Formula	System	Method	Remark	ETS − E(gas-phase reactant) [eV]
C2H2* → 2 CH* on CHC-precovered Rh(111) (3.0 CHC/nm²)	supercell area of 1.01 nm²	rev-vdW-DF2	this method missed its lab check on clean surfaces' barriers; any barrier to entering the layer is left out	-1.78